Computed values

compound	case	theory	remark	nuclear quadrupole coupling constant C_Q of ¹⁷O [MHz]
amorphous InGaZnO4 (cooled at 3 K/ps)	O atom (bonded to 2 In and 1 Ga; 3.69 Å from the defect) at interstitial H (charge +1; as a hydroxyl; nearest metals Zn at 2.4 Å, Zn at 2.4 Å, In at 2.6 Å, Zn at 2.7 Å and In at 2.9 Å)	LAK on r2SCAN geometries	such values missed their lab check; a learned potential made the glass	3.68